orthorhombic InTeS in Cmcm, orthorhombic, Sb_Te, 1 of 12 replaced; PET-OMAD-S (machine-learned potential); substitution energy E_sub: 0.5 eV
(1 1 0)-oriented cubic MgZrPd2 surface in Fm-3m, cubic, slab thickness = 4.6 Å; HSE06; density of electronic states g(E) within roughly 0.2 eV on either side of the Fermi level: 0.510 states/eV per atom
MgIrRhAl in F-43m, neutral Al-on-Ir antisite, 32-atom cell, from the pure elements; HSE06 (remark: doubtful: it includes the strain energy of another functional's geometry); formation enthalpy: 1.0 eV
Ba4Mg3Zn in P4/mmm; r²SCAN; a: 4.250 Å; c lattice constant: 17.58 Å
monoclinic K2C4N4IBr in C2/m, monoclinic; GGA-PBEsol; atomic volume: 25 Å3/atom
tetragonal Ba2RuRhGe2 in P-4m2, tetragonal; HSE06 (remark: doubtful: it relaxed to a cell whose proportions differ from the given one's by over 8%); density of electronic states g(E) within roughly 0.4 eV on either side of the Fermi level: 0.543 states/eV per atom
Nb2V5Mo5 in C2/m, neutral Mo-on-Nb antisite, 36-atom cell; AM05; density of electronic states g(E) within roughly 0.4 eV on either side of the Fermi level: 0.905 states/eV per atom
Ca2Ir2GaAl in C2/c, Au substituting for Ir, 1 in 8; optPBE-vdW (remark: doubtful: it includes the strain energy of another functional's geometry); substitution energy E_sub: -0.1 eV
(1 0 0)-oriented monoclinic CoCuAl surface in P21/m, monoclinic, slab thickness = 7.7 Å; HSE03; work function Φ: 4.5 eV
(1 0 0)-oriented tetragonal Li4OBr2 surface in I4/mmm, tetragonal, slab thickness = 9.7 Å; WC; electron affinity χ: 1.8 eV
CuInTe2 in I-42d, Bi substituting for Te, 1 in 16; GGA-PBEsol (remark: doubtful); total magnetic moment per cell: 0.340 μ_B; largest atomic spin magnetic moment: 0.040 μ_B
(1 1 0)-oriented tetragonal Mg5Hf3 surface in P4/mmm, tetragonal, slab thickness = 4.4 Å; r²SCAN; density of electronic states g(E) within roughly 0.2 eV on either side of the Fermi level: 0.828 states/eV per atom
rhombohedral SrPdBi2O6 in R3, rhombohedral, Lu_Sr, 1 of 4 replaced; r²SCAN; a: 5.884 Å; c lattice constant: 14.81 Å; doped-site bond distance d_avg, averaged over the 6 nearest neighbours: 2.216 Å; per-atom volume change ΔV/V0: -1.081 %
Cr2Pd2C, (10-11) slab, thickness ≈ 7 Å, indices referred to the ordered cell, Fe substituted for the outermost Cr; r²SCAN; total magnetic moment per atom: 1.0 μB per atom
(1 0 0)-oriented orthorhombic BaGa2Si2 surface in Cmcm, orthorhombic, slab thickness = 4.3 Å; r²SCAN; work function Φ: 3.3 eV
cubic Sc3InO in Pm-3m, cubic, V_In×, 35-atom host supercell; HSE12s; density of electronic states g(E) within roughly 0.4 eV on either side of the Fermi level: 0.598 states/eV per atom